crystal & symmetry & functional & mixing enthalpy with respect to P4mm Cu$_2$Sb$_2$O$_2$SSe and P4mm Cu$_2$La$_2$O$_2$SSe [meV per atom] \\
\hline
tetragonal La$_3$Cu$_4$SbO$_4$S$_2$Se$_2$ & I4mm & HSE & -29.16 \\